Task: estimate the r2SCAN result for Cl incorporated on the Se sublattice (next to 2 Bi, 1 La and 3 Li) in Li2LaBiSe4 in P2/m (sublattice concentration 1/16) (remark: doubtful).
Answer: ΔE_sub -0.14 eV

Task: estimate the MACE-MPA-0 (machine-learned potential) result for YScC3N6 in Cm.
Answer: E_f -0.81 eV atom⁻¹

Q: What does r²SCAN+D3(BJ) give for PtAu4Ag in Cmmm?
A: The DOS near EF (about ±0.4 eV) is 0.276 states/eV per atom.

Task: estimate the HSE06 result for a neutral Cd antisite on the Sn site (site 2 of 2) in CsKCdSn in Amm2 (pure-element reservoirs, 32-atom supercell) (remark: doubtful: it includes the strain energy of another functional's geometry).
Answer: E_f 1.32 eV

Task: estimate the r2SCAN result for TaNbSi2P2 in P4mm.
Answer: average volume per atom 15.1 A^3/atom

Q: What does r²SCAN+rVV10 give for Zr4Co7Ge6 in Im-3m?
A: The DOS near EF (about ±0.4 eV) is 0.527 states/eV per atom.

Q: What does r²SCAN+D3(BJ) give for neutral interstitial H in YHBr2 in R3m (pure-element reservoirs, 28-atom supercell)?
A: The E_f is 2.83 eV.

Task: estimate the PBEsol result for a (101) film of Ta5Nb2 (about 10 Å thick ({710} on the underlying cubic axes), with W for the outermost Ta).
Answer: average nearest-neighbour interatomic distance 2.720 Å, distance between the outermost atomic planes 8.563 Å and distance from a substituted site to the nearest host atom in the film 2.625 Å

Q: What does r²SCAN+D3(BJ) give for Se substituting for Br in YClBr2 in C2/m (1 in 16)?
A: The total spin magnetic moment of the cell is 1 Bohr magnetons and the maximum spin magnetic moment on a single atom is 0.694 Bohr magnetons.

Task: estimate the HSE06 result for a neutral Sn antisite on the Si site (site 3 of 6) in Si3Ge2Sn in Pm (simulation box of 24 atoms).
Answer: calculated maximum gap around the Fermi energy 0.572 eV and calculated occupied-unoccupied gap 0.572 eV

Task: estimate the PBEsol result for a neutral Ti vacancy defect (site 4 of 4) in Ti4Cu3Al in P4mm (simulation box of 32 atoms).
Answer: DOS near EF (about ±0.4 eV) 0.646 states/eV per atom

Task: estimate the HSE06 result for CaZrP2 in R-3m.
Answer: DOS near EF (about ±0.4 eV) 0.090 states/eV per atom